Simulation summary

r2SCAN+rVV10 gives C18H12N2O (Pc) a formation enthalpy of -0.03 eV per atom. r²SCAN predicts that MnCrV4 (P4/mmm) has a formation enthalpy of -0.06 eV per atom. r²SCAN predicts that Cd2Dy (P6/mmm) has a formation enthalpy of -0.38 eV per atom. r2SCAN+U predicts that apatite-type Mn3Ba5O12F has a formation enthalpy of -2.57 eV per atom. r2SCAN+rVV10 gives C2H5FeN2O2S (P2_1/c) a formation enthalpy of -0.22 eV per atom. r²SCAN predicts that Zr2Ni2IrPtAl2 (P-4m2) has a formation enthalpy of -0.82 eV per atom. r²SCAN gives CuRhYb (Imma) a formation enthalpy of -0.50 eV per atom. r2SCAN+rVV10 predicts that Cu2SiTe4 (I-42m) has a formation enthalpy of -0.05 eV per atom. r2SCAN+rVV10 gives CdTlCsBr4 (P2_1/m) a formation enthalpy of -1.30 eV per atom. r²SCAN predicts that Zr2FeLaN4 (Cmcm) has a formation enthalpy of -1.49 eV per atom. r²SCAN predicts that Ga2Sr2BaSi2 (Immm) has a formation enthalpy of -0.57 eV per atom. r²SCAN predicts that Dy2OS2 (Pnma) has a formation enthalpy of -2.97 eV per atom. r²SCAN gives Pd4Ti3Sb4 (Pm) a formation enthalpy of -0.56 eV per atom. r²SCAN predicts that Li2PbGeO4 (Pmn21) has a formation enthalpy of -1.89 eV per atom. r²SCAN predicts that Zn3Au4MgCa2 (P-4m2) has a formation enthalpy of -0.56 eV per atom. r2SCAN+rVV10 gives In3La2CaTe6 (C2/m) a formation enthalpy of -1.14 eV per atom.